Calculated properties

With transition-state theory on r2SCAN+rVV10, we obtain for the reaction C3H9OSi* + H2 → C3H10OSi + H* at a full inhibitor layer of hexamethyldisilazane (bound by SiMe3(NHSiMe3) + H* → SiC3H9* + SiC3H11N; 2.7 per nm²) on amorphous Al2O3 with 7.2 OH per nm² (1.11 nm² cell, gas at 10 Pa) (remark: this method missed its lab check on layers' densities and losses; one patch of a glass that a learned potential made; the slab has a lower form) a log10(net TOF / s⁻¹) at 150 °C, without competing reactions of -19.4, a log10(net TOF / s⁻¹) at 250 °C, without competing reactions of -14.2, a log10(net TOF / s⁻¹) at 350 °C, without competing reactions of -11.0 and a log10(net TOF / s⁻¹) at 450 °C, without competing reactions of -9.1.
Calculations on SiF2I2(ads) → SiF2I(ads) + I(ads) on Ni-terminated δ-Ni2Si(100) (axes b < a < c) with rev-vdW-DF2 (remark: this method missed its lab check) yield a reaction barrier measured from the adsorbed reactant of 0.26 eV and an ETS relative to the gas-phase reactant of -1.19 eV.